DFT results

| crystal | symmetry | functional | result |
|---|---|---|---|
| Pb1 Pd7 Sn7 | Pm, monoclinic | r²SCAN | Sn–neighbour distance averaged over the 5 closest atoms 2.772 Å |
| Ba4Sn3Ge9 | Cm | GGA-PBEsol | Sn–neighbour distance averaged over the 5 closest atoms 2.883 Å |
| Cs2 Pb1 Sn2 Te4 | C2/m, monoclinic | HSE06 | Sn–neighbour distance averaged over the 5 closest atoms 3.103 Å |
| Y4Zn2SnSiN8 | Cm | GGA-PBEsol | Sn–neighbour distance averaged over the 5 closest atoms 2.312 Å; Si–neighbour distance averaged over the 5 closest atoms 2.068 Å |
| Ba4 Ge1 Sn11 | Imm2, orthorhombic | r²SCAN | Sn–neighbour distance averaged over the 5 closest atoms 3.090 Å |
| Pb4 Pd7 Sn4 | Pm, monoclinic | r²SCAN | Sn–neighbour distance averaged over the 5 closest atoms 2.773 Å; Pb–neighbour distance averaged over the 5 closest atoms 2.865 Å |